Calculations on a neutral Re-on-Si antisite (6-fold site) in TiReSi (space group P-62m) (27-atom cell) with DFT (r2SCAN) yield an avg. 1NN radial relaxation around the defect (+ outward, − inward) of 0.079 angstrom and a greatest distance moved by any host atom of 0.099 angstrom.
Calculations on the neutral Al vacancy (VAl) (site 4 of 4) in WPt₆Al₆ (space group Cm) (calculated in a cell of 26 atoms) with DFT-PBEsol yield an avg. 1NN radial relaxation around the defect (+ outward, − inward) of -0.040 angstrom and a greatest distance moved by any host atom of 0.176 angstrom.